adsorbate-free Mo(110) surface, ordered monolayer of the carboxylic acid C12H24O3 (R-COOH → RCOO* + ½ H2, R = 11-hydroxyundecyl) by rev-vdW-DF2 (remark: this kind of calculation missed its lab check; at one density or more, a carboxylate has bent over, and binds through its carbon too) → most stable coverage by energy per molecule (among 3.58, 4.09 and 4.77) 3.58 molecules/nm²
unsupported 8-cation-layer HfO₂ (110) slab cleaved from the tetragonal P42/nmc phase, indexed on a 3.6 × 3.6 × 5.2 Å cell, bare by r²SCAN+rVV10 (remark: not checked against measurements; it may have no barrier to the lower form; only metastable; the k-mesh can miss a band edge) → ionisation energy (mean of both faces) 7.54 eV, mean electron affinity of the two faces 3.40 eV, computed bandgap (counting any surface states) 4.14 eV
Si(110) with a single fluorine atom chemisorbed on each first-layer silicon atom, etch step (*Si)SiF3 + HF(g) → *SiH + SiF4(g) (HF breaking the last Si-Si back bond; once the site has reacted with 2 F2), 1.25 nm² cell by r²SCAN+rVV10 (remark: not checked against measurements; may include the relief of strain in an etched pit) → reaction energy from separated reactants to separated products -2.47 eV, reaction energy from separated reactants to adsorbed products -2.71 eV, desorption energy of the gas-phase product 0.24 eV
(101) facet of SiO₂ (α-cristobalite) terminated by OCH₃ at an areal density of 4.9 nm⁻², band of the antisymmetric C-H stretch of CH3 bonded to O (16 modes per cell), 1.6 nm² cell by r²SCAN+rVV10 → average length of the bonds undergoing the stretching vibration 1.093 Å, Cartesian harmonic force constant k coupling the two atoms along their bond 29.9 eV/Å²
β-Si3N4(0001) with 6.0 OH and 6.0 NH per nm², trichloro(cyclopentadienyl)hafnium adsorbed, 1.50 nm² cell by rev-vdW-DF2//r²SCAN+rVV10 (remark: not checked against measurements; includes a surface proton's move; the slab has a lower form) → adsorption energy for molecular (undissociated) adsorption, negative if favorable -0.98 eV
NO-covered Rh(211), 1.07 nm² cell by rev-vdW-DF2 → average adsorption energy per adsorbate at a coverage of 13.1 nm⁻² (negative if bound) -2.27 eV, average adsorption energy per adsorbate at a coverage of 14.1 nm⁻² (negative if bound) -2.16 eV, average adsorption energy per adsorbate at a coverage of 16.9 nm⁻² (negative if bound) -1.76 eV
amorphous In-Ga-Zn-O (In:Ga:Zn = 2:2:1), O atom (neighbours Zn at 1.95 Å (which has 4 O), Ga at 1.97 Å (6 O), Zn at 2.03 Å (4 O), In at 2.24 Å (6 O); 2.54 Å from the defect) at interstitial H (charge 0; as H on metal; nearest metals Zn at 2.0 Å, Zn at 2.1 Å, Ga at 2.8 Å, Zn at 2.9 Å and Ga at 3.0 Å) by HSE06 on r²SCAN geometries (remark: a learned potential made the glass; this form is never the stable one in HSE06) → s contribution to the local spin moment in the PAW sphere 0.004 electrons, p-projected spin density integrated over the atomic PAW sphere 0.050 electrons
bare Cu(111), reaction [C5H7O2]* + Hf(MeCp)2Me(OMe) → Me* + [C5H7O2]Hf(MeCp)2(OMe)* (Hf(MeCp)2Me(OMe) = methoxo(methyl)bis(methylcyclopentadienyl)hafnium) at a full inhibitor layer of acetylacetone (enol) (bound by Hacac → C5H7O2* + ½ H2; 2.7 per nm²), 1.48 nm² cell by optB88-vdW//r²SCAN+rVV10 (remark: not checked against measurements; from a constrained structure, not a true saddle; the true top may be higher) → transition-state energy relative to the separated reactants 0.19 eV, activation energy from the adsorbed state 1.02 eV
gaseous BH(OH)2, name: dihydroxyborane by ωB97M-V//ωB97X-D3(BJ) (remark: not checked against measurements) → IE_v 12.28 eV, adiabatic ionisation energy 11.15 eV
orthorhombic TiSi₂ (Fddd), free-standing (001) slab, 1.07 nm thick,, with a the shortest axis and c the longest, 5 atomic layers, with 5.1 F atoms/nm² adsorbed in an ordered layer on the top face by RPBE on rescaled r²SCAN geometries → density of states at the Fermi energy per conductor atom 0.343 states/(eV atom)
zinc-blende SiGe (F-43m), interstitial Si, an ordered alloy, charge +1, spin 1/2, about C1 symmetry, nucleus: Si with 4 Ge at 2.38 to 2.40 Å, 3.47 Å from the atom with the most spin by PBEsol on HSE06 geometries (remark: this charge is never the stable one; sensitive to the k-mesh) → net unpaired spin inside the atomic Voronoi polyhedron 0.015 electrons
pristine (0001) facet of α-phase Al₂O₃, O atom (in C5H7O2; bonded to C, and to Al of the surface; accepting an H bond from O; one of 2 alike) of reacted acetylacetone (enol) (split into C5H7O2 (on Al) and H (on O)), coverage 0.73 per nm² by PBEsol ΔSCF on r²SCAN+rVV10 geometries (remark: other products may be lower) → BE(O 1s) relative to E_vac of the surface prior to adsorption (single-line experimental calibration) 537.48 eV, O 1s BE shift from the substrate signal 2.02 eV
the reaction CH3C(CH2)NC(CH3)NCCH3* → CH3CNC(CH3)NC(CH2)CH2* + H* on Ni-terminated δ-Ni2Si(100) (axes b < a < c) by rev-vdW-DF2 (remark: not checked against measurements) → ΔEr (each adsorbed species calculated separately) 0.35 eV
beta-Ga₂O₃ (C2/m), C_O, on the O site with 3 Ga neighbours at a mean 1.87 Å, net spin 1 μB at charge +5 and 0 μB at charge +4 by r2SCAN (remark: it has rearranged away from the named sites; the same atoms are lower as another defect; an unsure charge correction; one charge would lose its carrier to a band; the host also self-traps holes; such energies were too low in their lab check) → vertical absorption energy for exciting a valence band electron to the defect at charge +5 1.80 eV
Mg–Cr pair (neutral atoms, isolated), lowest electronic state found, spin-unrestricted by scalar-relativistic r²SCAN → expectation value of the S² operator with the atoms 0.15 Å apart 2.03, expectation value of the S² operator with the atoms 0.2 Å apart 2.02, expectation value of the S² operator with the atoms 0.25 Å apart 2.01, expectation value of the S² operator with the atoms 0.3 Å apart 2.01, expectation value of the S² operator with the atoms 0.35 Å apart 2.01, expectation value of the S² operator with the atoms 0.4 Å apart 2.02
insertion reaction GeH₄ + GeH₂ → GeH₃GeH₃ in the gas phase by PBE0-D3(BJ)//ωB97X-D3(BJ) (remark: the same calculation in ωB97M-V missed its lab check on activation energies; part of the path wasn't followed, so the barrier may be higher) → ΔH‡(298 K) from separated reactants on the singlet surface -50.2 kJ mol⁻¹
the gas-phase dissociative ionization e⁻ + SiHMe2 → SiMe2⁺ + H + 2 e⁻ by PBE0-D3(BJ)//ωB97X-D3(BJ) (remark: not checked against measurements) → thermodynamic threshold energy at 0 K 10.45 eV
zinc-blende BP (F-43m), Ge on B's site, charge +1, no free-carrier scattering by r²SCAN + T-matrix and Boltzmann transport (remark: this method missed its lab check on dopants that give free carriers) → phonon thermal conductivity at 300 K and a defect density of 1 × 10¹⁷ cm⁻³ 468 W/m·K, lattice thermal conductivity at 300 K for a defect concentration of 1 × 10¹⁸ cm⁻³ 438 W/m·K, phonon thermal conductivity at 300 K and a defect density of 1 × 10¹⁹ cm⁻³ 332 W/m·K, lattice thermal conductivity κL (300 K, 1e20 defects/cm³) 169 W/m·K, kL (300 K, defect conc. 1e21 cm⁻³) 58.5 W/m·K
1,3-dimethylimidazol-2-ylidene adsorbed on diamond(100)-(2×1), with one H on each dimer atom, coverage 0.99 per nm², intact by r²SCAN+rVV10 (remark: not checked against measurements) → Ead (negative values indicate attraction to the surface) -0.53 eV
reaction Ti(NH3)CpCl2* → Ti(HCl)(NH2)CpCl* on N/Ti-terminated TiN(100) by r²SCAN+rVV10//rev-vdW-DF2 (remark: the same calculation in rev-vdW-DF2 missed its lab check; only an estimate, as no saddle converged) → energy barrier for the surface reaction from the adsorbed initial state 2.79 eV
5-layer stack of MoS2 in AbA BcB CaC AcA CbC stacking, sites lettered from the bottom, anions in capitals by rev-vdW-DF2 (remark: not checked against measurements) → computed bandgap 0.93 eV
Ru(0001) (clean surface), reaction HBpin → B(pin)* + H* (HBpin = pinacolborane), 1.01 nm² cell by RPBE//r²SCAN+rVV10 (remark: r2SCAN+rVV10 missed its lab check on barriers; a higher saddle may lie on the way) → transition-state energy relative to the separated reactants 0.04 eV, largest local barrier along the path, from an on-path minimum -0.02 eV
slab model of the monoclinic Hf₀.₅Zr₀.₅O₂ (111) surface (P21/c, free-standing, 5 cation layers), Hf and Zr in alternate planes, with 1 H2O taken up on each face per 49 Å² cell by r²SCAN+rVV10 (remark: not checked against measurements) → energy above the monoclinic bulk (space group P21/c), with H₂O referenced to the free molecule at 0 K 321.8 meV per cation
amorphous form of InGaZnO₄, Zn atom (bonded to 5 O at 1.93 to 2.25 Å), defect-free, quenched sample 5 by r²SCAN with semicore states (remark: such values missed their lab check; a learned potential made the glass) → ⁶⁷Zn quadrupolar coupling constant C_Q -13.4 MHz
L12 Al3Sc(111) / 11 atomic planes of Ta-terminated rock-salt TaN(111) / L12 Al3Sc(111) junction, listed from the bottom up, matched at 4:13:4 surface cells, strained by up to 2.1%, each crystal's close-packed rows turned from the last one's by 14° then 14°, the two leads twinned by PBEsol (remark: the same calculation in r2SCAN missed its lab check; an idealized interface) → adhesion work between TaN and the top Al₃Sc 3.76 J m-2
amorphous Ta₂O₅ with 4.7 OH per 100 Å² of surface, HfCl4 adsorbed, 1.27 nm² cell by optB88-vdW//r²SCAN+rVV10 (remark: not checked against measurements; one patch of a glass that a learned potential made; the slab has a lower form) → adsorption energy for molecular (undissociated) adsorption, negative if favorable -2.10 eV
anatase polymorph of TiO₂ doped substitutionally with 1 Be (for Ti) and interstitially with 2 H per 16 formula units, lowest arrangement found, stress-free, space group P1, the ideal anatase cell's axes a ≤ b by LDA (remark: the same calculation in r2SCAN+rVV10 missed its lab check) → frequency of the a-polarised soft phonon 258 cm-1, polar soft-mode frequency ωSM along b 254 cm-1, soft-mode frequency along the c axis 341 cm-1, relative contribution of the soft mode to the lattice dielectric constant along a 0.15, b-axis soft-mode contribution normalized to the b-axis ionic dielectric constant 0.29, c-axis soft-mode contribution normalized to the c-axis ionic dielectric constant 0.17
interstitial tungsten embedded within a suspended 2H-phase WSe₂ monolayer subjected to 4% equibiaxial tension by HSE06 (remark: such values missed their lab check) → (+1/0) CTL above the VBM 0.48 eV, (+1/0) CTL below the CBM 1.00 eV, charge-state transition energy E(+1/0) on the absolute vacuum scale -5.11 eV
(Sc, Nb):ZrO₂, antipolar orthorhombic Pbca, Sc/(all cations) = 12.5%, Nb/(all cations) = 12.5%, stress-free, one quasi-random Zr24Sc4Nb4O64 cell by r²SCAN+rVV10 (remark: not checked against measurements) → energy relative to the polar orthorhombic Pca2_1 phase -13.0 meV per formula unit
HCN adsorbate on Co(0001) by rev-vdW-DF2 (remark: this method missed its lab check) → adsorption energy, with more negative values meaning stronger binding -1.91 eV, ΔEf (vs. CH₄(g), NH₃(g), H₂(g)) 1.30 eV
an isolated pair of neutral He and Sr atoms, lowest electronic state found, relative to the separate atoms by scalar-relativistic PBE0 (remark: not checked against measurements) → interaction energy ΔE_int at 0.7 Å 78.48 eV, interaction energy ΔE_int at 0.8 Å 51.86 eV, interaction energy ΔE_int at 0.9 Å 35.63 eV, interaction energy ΔE_int at 1 Å 25.01 eV, interaction energy ΔE_int at 1.1 Å 17.68 eV, interaction energy ΔE_int at 1.2 Å 12.50 eV
electron-impact fragmentation of IrCl(PF₃) gas into the positive ion IrCl⁺ and the negative ion PF₃⁻ by ωB97M-V//ωB97X-D3(BJ) (remark: not checked against measurements) → thermodynamic threshold energy at 0 K 11.63 eV